DFT results

crystal & space group & system & method & remark & result \\
\hline
quartz (silica) & P3$_{2}$21 & $\mathrm{Pt_{i}}$ center, in the growth environment that most promotes this defect & r2SCAN with HSE06 band edges & further charges may be stable & defect formation energy at mid-gap 5.19 eV \\
Sr2TaN3 & C2/c & interstitial Ta & DFT-HSE06 & further charges may be stable & (-1/0) charge transition level above the VBM 2.72 eV; (-1/0) charge transition level below the CBM 0.79 eV \\
chalcopyrite zinc tin nitride & - & $\mathrm{Sn_{Zn}}$ center & DD-RSH-CAM & further charges may be stable & (+1/+2) charge transition level above the VBM 1.22 eV; (+1/+2) charge transition level below the CBM 0.03 eV; (0/+1) charge transition level above the VBM 1.25 eV; (0/+1) charge transition level below the CBM 0.00 eV \\
CaNiO3 & P63mc & - & DFT-r2SCAN & - & E above hull 55 meV/atom; E$_{coh}$ 4.92 eV per atom; volumetric mass density 4.34 g/cm³ \\